{"compound": "orthorhombic CsKSe3", "space_group": "Cmc21, orthorhombic", "method": "r2SCAN+rVV10", "formation energy [eV/atom]": -1.0}
{"compound": "orthorhombic YBiCr2O8", "space_group": "F222, orthorhombic", "method": "Meep, on r2SCAN+U with the gap of HSE06", "wire-grid extinction ratio at 365 nm [dB]": 2.1, "wire-grid transmittance at 365 nm [%]": 91}
{"compound": "Ba(BF4)F", "space_group": "Pmn21", "method": "DFT (r2SCAN)", "density [g/cm³]": 4.25, "energy above competing phases [meV/atom]": -5, "cohesive energy [eV/atom]": 5.46}
{"compound": "Li2Tl2GeTe4", "space_group": "Fmm2", "system": "(010) surface", "method": "r2SCAN+rVV10", "ionization potential [eV]": 4.8}